Al3Pt (space group Pnma, No. 62); HSE06 (remark: doubtful); density of states N(E) averaged over approximately E_F ± 0.4 eV: 0.200 states/eV per atom
ZrIBr2 (space group Amm2, No. 38), Cl replacing I (ClI), 1/8 substitution; PET-OMAD-S+D3(BJ) (machine-learned potential); energy of substitution: -0.71 eV